Calculated properties

Within r²SCAN, rhombohedral Ag₂ZrTeO₆ (#148) is found to have a second-order elastic constant C11 of 294 GPa, a second-order elastic constant C12 of 121 GPa, a second-order elastic constant C13 of 130 GPa, a second-order elastic constant C33 of 248 GPa, a second-order elastic constant C44 of 72.1 GPa and a second-order elastic constant C14 of -18.4 GPa.